Simulation summary

SevenNet-l3i5 (machine-learned potential) run on ZnCo2Si(110) in P4/mmm, 15.2 Å slab finished: surface energy σ = 1.49 J m-2
r²SCAN+rVV10 run on Fe3As(111) in Pm-3m, 8.3 Å slab (remark: doubtful) finished: surface energy σ = 1.75 J m-2
MACE-MPA-0 (machine-learned potential) run on RhRu4(0001) in P-3m1, 21.3 Å slab finished: surface energy σ = 1.95 J m-2
PET-OMat-S (machine-learned potential) run on CoPtPdNi in I-4m2, (100) surface, 5.6 Å film finished: surface energy σ = 1.96 J m-2